First-principles data

[HSE06 ΔSCF on r2SCAN+rVV10 geometries] α-cristobalite SiO2(101) with 4.9 single silanols per nm², C atom (in a molecule with no bond to the surface; bonded to 2 O and C) of intact adsorbed CF3COOH, coverage 0.61 per nm² (remark: its lab check passed, but had no case like this; less sure, as electrons probably drifted into a level that the hole pulls down): core-level C 1s binding energy (from the vacuum level of the adsorbate-free surface, calibrated to one measured line) = 296.15 eV